Calculated properties

We ran PBEsol on HSE06 geometries on a Cr_Ge center in rutile germanium dioxide (P42/mnm, no. 136) (charge -1, spin 3/2, about D2h symmetry, nucleus: Ge with 6 O at 1.84 to 1.92 Å, 2.86 Å from the atom with the most spin, mean of 2 alike) and found that its e²qQ/h of ⁷³Ge is -21.7 MHz and its spin density integrated over the atom's Voronoi cell is 0.009 electrons. When the etch step (*NH)SiF2(CH3) + H2O(g) → *NH2 + SiF2(CH3)(OH)(g) (H2O breaking the last Si-N back bond) on α-cristobalite SiO2(101) with 4.9 single silanols per nm² (1.63 nm² cell) is calculated with HSE06-D3(BJ)//r²SCAN+rVV10 (remark: not checked against measurements), the E_ads = E(surface + reactant) − E(surface) − E(reactant) is -0.66 eV, the reaction energy from separated reactants to separated products is -0.16 eV, the reaction energy from separated reactants to adsorbed products is -0.63 eV and the desorption energy of the gas-phase product is 0.47 eV. When the band of the Ru-C stretch of CH bonded to two C and Ru (mixed with the skeletal bend at CH bonded to two C and Ru; one mode per cell) at the reacting site after the step RuCp2 → Ru(C5H5)* + C5H5* on Ir(111) covered by a quarter monolayer of fcc-hollow O in a (2×2) structure (1.0 nm² cell) is calculated with rev-vdW-DF2 (remark: such values missed their lab check in r2SCAN+rVV10; the product may have lower forms), the harmonic vibrational frequency is 377 cm⁻¹. When the (Ti_Zr + V_O) complex in monoclinic zirconia (P21/c, no. 14) (charge +2, on the O site with 3 Zr at 2.05 to 2.16 Å, atom: Zr with 6 O at 2.04 to 2.23 Å, 2.3 Å from the defect) is calculated with r²SCAN ΔSCF (remark: such values missed their lab check, which had only other elements), the Zr 3d XPS chemical shift relative to the defect-free host is 0.44 eV, the initial-state contribution to the Zr 3d core-level shift relative to the perfect crystal is 0.44 eV and the screening contribution to the Zr 3d binding-energy shift with respect to the pristine crystal is 0.00 eV. We ran RPBE on r²SCAN geometries on vacancy-mediated antimony diffusion in copper (Cu) (Fm-3m, no. 225) (on Cu's site, paired with a vacancy of Cu) (remark: the same calculation in r2SCAN missed its lab check on differences between solutes) and found that its activation energy for diffusion including vacancy formation, thermal equilibrium vacancies is 1.36 eV and its activation energy for diffusion with a frozen-in vacancy concentration is 0.39 eV. We ran r²SCAN+rVV10 on Hf0.5Zr0.5O2 in the centrosymmetric orthorhombic Pbcn structure with aluminum substituting for 6.25% of the cations and fluorine for 3.12% of the anions (stress-free, one quasi-random Hf15Zr15Al2O62F2 cell) and found that its effective coordination number of O is 2.9, its average bond length of O is 2.070 Å, its effective coordination number of F is 2.5 and its average bond length of F is 2.162 Å. We ran CCSD(T)//ωB97X-D3(BJ) on the gas-phase dissociation AlCl2(OPh) → AlCl(OPh) + Cl (remark: not checked against measurements) and found that its bond dissociation energy D_0 is 5.02 eV. We ran r2SCAN on the (Al_La + N_O) complex in A-type lanthanum oxide (charge +2, at a 4-fold site of O, C1 symmetry, local vibrational mode: the highest of 5, mainly a stretch of O-N) (remark: its lab check passed, but had no case like this) and found that its harmonic ¹⁴N → ¹⁵N isotope shift for the defect N atom is -18.8 cm⁻¹ and its ¹⁶O → ¹⁸O isotope shift of the harmonic frequency for an O atom 1.38 Å from the defect N atom is -25.9 cm⁻¹. When a P adatom on Os(0001) is calculated with RPBE (remark: not checked against measurements), the adsorption energy referenced to the isolated gas-phase atom (negative if bound) is -5.208 eV. When layered hexagonal AlN alloyed with Ga and Lu (16.7% and 16.7% of the cation sublattice, respectively), flat layers imposed (stress-free, one quasi-random Al32Ga8Lu8N48 cell) is calculated with PBEsol (remark: not checked against measurements), the E − Ewz is 200.7 meV per formula unit. We ran BEEF-vdW on rev-vdW-DF2 geometries on an ordered monolayer of the carboxylic acid C19H38O2 (R-COOH → RCOO* + H*, R = octadecyl, H* on a surface anion) on bare tetragonal SrTiO3(001), SrO-ended (4.95 molecules per nm², 3 per cell) (remark: this kind of calculation missed its lab check; such changes were mostly too negative) and found that its work function shift ΔΦ on coating (vacuum-level step, excluding band bending) is 2.18 eV. When a C atom (bonded to 3 H and C; one of 2 alike) of intact adsorbed Hf(MeCp)2Me(OMe) on clean Mo(110) (coverage 0.65 per nm²) is calculated with r²SCAN ΔSCF on r²SCAN+rVV10 geometries (remark: not checked against measurements; partly dissociated, with a bond stretched by over 18%; at best metastable, as a reacted form is lower), the core-level C 1s binding-energy shift (relative to C bonded to 3 H and C in gaseous Hf(MeCp)2Me(OMe), after adding the adsorbate-free surface's work function) is -0.74 eV, the initial-state part of the C 1s shift (relative to C bonded to 3 H and C in gaseous Hf(MeCp)2Me(OMe), after adding the adsorbate-free surface's work function) is 1.73 eV and the final-state (screening) part of the C 1s shift (relative to C bonded to 3 H and C in gaseous Hf(MeCp)2Me(OMe), after adding the adsorbate-free surface's work function) is -2.47 eV.